Simulation summary

Si(100)-(2×1) with F-saturated dimers (1 F on each dimer Si), one impact of a neutral 15 eV Ar atom, incident along the normal, aimed at a point 0.1 Å from the highest Si atom, on a line that passes 0.59 Å from F 1.5 Å above the top and 0.10 Å from Si at the top, slab at 0 K, depths below the host's highest atom, negative above it | r²SCAN molecular dynamics (remark: one trajectory, not a mean) | instantaneous depth of the bombarding particle 59.1 fs into the trajectory: -1.75 angstrom | instantaneous depth of the bombarding particle 99.9 fs into the trajectory: -1.35 angstrom | instantaneous depth of the bombarding particle 142.4 fs into the trajectory: -1.59 angstrom | instantaneous depth of the bombarding particle 184.4 fs into the trajectory: -2.09 angstrom | instantaneous depth of the bombarding particle 253.4 fs into the trajectory: -3.28 angstrom | instantaneous depth of the bombarding particle 286.4 fs into the trajectory: -3.89 angstrom